CSi7 [P-4m2], neutral C monovacancy (VC), 32-atom cell, C-rich
functional: DFT-r2SCAN
formation enthalpy: 1.0 eV

TiNi6Ge (titanium nickel germanide) [P4/mmm], neutral Ge monovacancy (VGe), 32-atom cell, from the pure elements
functional: MACE-MPA-0 (machine-learned potential)
formation enthalpy: 2.4 eV

Pt2SSe5Sn [P3m1], neutral S monovacancy (VS), 36-atom cell, from the pure elements
functional: rev-vdW-DF2
remark: doubtful: it includes the strain energy of another functional's geometry
formation enthalpy: 2.2 eV

PbCdSn2Te4 (lead cadmium tin telluride) [P2/m], neutral Te-on-Pb antisite (TePb), 32-atom cell, from the pure elements
functional: DFT-HSE06
remark: doubtful: it includes the strain energy of another functional's geometry
formation enthalpy: 1.7 eV

Ta-Nb-W-Al compound TaNbWAl9 [Fmm2], neutral Ta-on-Al antisite (TaAl) (next to 8 Al, 1 Nb, 1 Ta and 2 W), 36-atom cell, from the pure elements
functional: PET-OMAD-S (machine-learned potential)
formation enthalpy: 0.9 eV

barium bismuth oxyborate (BaBiBO4) [P-1], neutral B monovacancy (VB), 28-atom cell, from the pure elements
functional: DFT (LDA)
remark: doubtful: it includes the strain energy of another functional's geometry
formation enthalpy: 9.7 eV

ScFe4Si2 (scandium iron silicide) [P4_2/mnm], neutral Si-on-Fe antisite (SiFe), 28-atom cell, from the pure elements
functional: DFT-PBEsol
remark: doubtful
formation enthalpy: -0.2 eV

Zr2CuAs4 (zirconium copper arsenide) [P-4m2], neutral Zr-on-Cu antisite (ZrCu), 28-atom cell, from the pure elements
functional: DFT-r2SCAN
remark: doubtful
formation enthalpy: 0.6 eV